Calculated properties

| Formula | Space group | System | Functional | Remark | Result |
|---|---|---|---|---|---|
| Ga1 Ru3(0001) surface | P6_3/mmc | 4.3 Å thick layer | DFT (LDA) | - | density of states within about 0.2 eV of the Fermi level 1.165 states/eV per atom |
| vulcanite (copper monotelluride) | - | 2D form, 1-layer slab | PBE+D3(BJ) | doubtful | density of states within about 0.2 eV of the Fermi level 0.322 states/eV per atom |
| C2 Nb1 Ti1(110) surface | P4/mmm | 8.8 Å thick layer | DFT-PBE | - | density of states within about 0.2 eV of the Fermi level 0.247 states/eV per atom |
| Ga1 Si1 Ti2 | - | film with its surfaces parallel to the (010) planes, thickness: approx. 10 Å, indexing: ordered cell, substitution: Cd for outermost Ga | DFT (LDA) | - | density of states within about 0.2 eV of the Fermi level 0.983 states/eV per atom; spin polarisation near the Fermi level 0.16 %; largest spin moment on one atom 0.772 μB |